Simulation summary

[PBE0-D3(BJ)/SMD//B3LYP-D4] the aqueous cleavage of the Sc-O bond of Sc(OH)2(H2O)-OSc(OH)2(H2O) (a cluster model of Sc2O3) by H2O2 (keeping its O-O bond), 3 further explicit waters, etchant at 1 mol/L, a path on which the metal first binds the new group (remark: this method missed its lab check; the metal has fewer neighbors than in many solids, so may react far more easily than its film; the metal may hold too few waters; ωB97M-V's barriers on metals are below measured ones; forms with a further bridge, which can be much lower, were left out): largest free energy barrier at 25 °C measured from the reactants or any preceding minimum = 35.6 kJ mol⁻¹, log10 of the reaction rate per bond in 1/s from the Eyring equation at 25 °C with 1 M etchant = 6.5
[r2SCAN-D4/SMD//B3LYP-D4] the aqueous cleavage of the Al-Sb bond of Al(OH)2(H2O)-SbH2 (a cluster model of AlSb) by acid hydrolysis with H3O⁺, 3 further explicit waters, etchant at 1 mol/L, hydrolysis (remark: this method missed its lab check; the metal has fewer neighbors than in many solids, so may react far more easily than its film; the metal may hold too few waters; ωB97M-V's barriers on metals are below measured ones): largest free energy barrier at 25 °C measured from the reactants or any preceding minimum = 37.3 kJ mol⁻¹, log10 of the reaction rate per bond in 1/s from the Eyring equation at 25 °C with 1 M etchant = 6.3
[r2SCAN-D4/SMD//B3LYP-D4] aqueous Si–Si hydrolysis of the silicon model cluster SiF3–Si(SiH3)3, model with 3 extra explicit waters, reacting associatively in pure water (remark: this method missed its lab check): largest free energy barrier at 25 °C measured from the reactants or any preceding minimum = 60.9 kJ mol⁻¹, log10 of the Eyring rate constant per bond (s⁻¹) in pure water at 25 °C = 2.1
[LC-ωPBE-D3(BJ)/SMD//B3LYP-D4] aqueous cleavage of the Si-C bond of SiF-CH2 at a corner of the cage Si4(CH2)6, whose other corners bear H (a cluster model of SiC) by water, model with 3 extra explicit waters, reacting associatively in pure water (remark: this method missed its lab check): largest free energy barrier at 25 °C measured from the reactants or any preceding minimum = 197.0 kJ mol⁻¹, log10 of the Eyring rate constant per bond (s⁻¹) in pure water at 25 °C = -21.7
[PBE0-D3(BJ)/SMD//B3LYP-D4] aqueous-phase rupture of the Si–O linkage by the H2F3⁻ ion in a silylated oxide or low-permittivity film modeled as the cluster Si(CH3)3-OSi(OH)3, microsolvated by 3 additional H2O, c(etchant) = 1 mol/L, direct path without an adduct (remark: this method missed its lab check): largest free energy barrier at 25 °C measured from the reactants or any preceding minimum = 88.0 kJ mol⁻¹, log10 of the reaction rate per bond in 1/s from the Eyring equation at 25 °C with 1 M etchant = -2.6
[ωB97M-V/SMD//B3LYP-D4] aqueous-phase oxidation of GeF3-SnH3 (a model cluster for GeSn) with H2O2 at the Ge-Sn bond, with 3 extra water molecules treated explicitly, 1 mol L⁻¹ etchant, oxidation via a multistep mechanism (remark: this method missed its lab check): activation free energy at 25 °C (largest rise from the reactants or any earlier minimum, on or off the pathway) = 95.8 kJ mol⁻¹, log10 of the reaction rate per bond in 1/s from the Eyring equation at 25 °C with 1 M etchant = -4.0, common logarithm of the per-bond second-order rate constant k2 in L mol⁻¹ s⁻¹ (Eyring theory, 25 °C, infinite dilution) = -4.0
[LC-ωPBE-D3(BJ)/SMD//B3LYP-D4] aqueous cleavage of the Si-H bond of Si(OSiH3)(SiH3)(OH)-H (a cluster model of silicon with oxygen) by OH⁻, 3 additional explicit H₂O, etchant at 1 mol L⁻¹, alternative pathway (associative) rather than the lowest found (remark: this method missed its lab check): largest free energy barrier at 25 °C measured from the reactants or any preceding minimum = 45.6 kJ mol⁻¹
[ωB97M-V/SMD//B3LYP-D4] the aqueous cleavage of the Ta-O bond of TaO(OH)2-OTaO(OH)2 (a cluster model of Ta2O5) by H2O2 (keeping its O-O bond), 3 further explicit waters, etchant at 1 mol/L, a path on which the metal first binds the new group (remark: this method missed its lab check; the metal has fewer neighbors than in many solids, so may react far more easily than its film; the metal may hold too few waters; ωB97M-V's barriers on metals are below measured ones; forms with a further bridge, which can be much lower, were left out): largest free energy barrier at 25 °C measured from the reactants or any preceding minimum = 62.0 kJ mol⁻¹, log10 of the reaction rate per bond in 1/s from the Eyring equation at 25 °C with 1 M etchant = 1.9